When the Cs2IrClBr5 (100) surface (I4mm) (d_slab = 7.4 Å) is calculated with hybrid DFT (HSE06), the largest on-site spin moment is 0.672 μ_B. When orthorhombic EuI2 (Pbca) is calculated with DFT (PBEsol), the largest on-site spin moment is 6.942 μ_B. When the Fe6ZrGe4 (0001) surface (R-3m) (d_slab = 6.6 Å) is calculated with DFT (PBEsol) (remark: not the ground state), the largest on-site spin moment is 2.130 μ_B. We ran HSE12 on the Cs2IrCl4Br2 (100) surface (I4/mmm) (d_slab = 7.4 Å) and found that its largest on-site spin moment is 0.702 μ_B. When the Nb_Si defect in orthorhombic BeSiN2 (Pna21) (site fraction 1/8) is calculated with DFT (r2SCAN) (remark: doubtful: two programs disagree under PBEsol), the largest on-site spin moment is 0.479 μ_B. We ran OFR2 on the V_P^0 defect (site 1 of 4) in Al4P3As (Amm2) (32-atom simulation cell) and found that its largest on-site spin moment is 0.063 μ_B. We ran DFT (PBEsol) on LiCrSe2 (P-3m1) and found that its largest on-site spin moment is 2.910 μ_B. When the Ge_Al defect in Sr2FeAlO6 (P4/mmm) (site fraction 1/4) is calculated with hybrid DFT (HSE06), the largest on-site spin moment is 3.227 μ_B. When V substituting for Bi in rhombohedral Bi2Se3 (R-3m) (1 in 14) is calculated with r2SCAN+rVV10 (remark: doubtful: the run may have ended in a false, metastable or unconverged electronic or spin state), the largest on-site spin moment is 2.160 μ_B. When CuIn4AlO8 (F-43m) is calculated with HSE12, the largest on-site spin moment is 0.052 μ_B. When CrAlF6 (R-3) is calculated with HLE16, the largest on-site spin moment is 3.112 μ_B. We ran hybrid DFT (HSE06) on Cr2Ga2Se5S (Cm) and found that its largest on-site spin moment is 3.152 μ_B.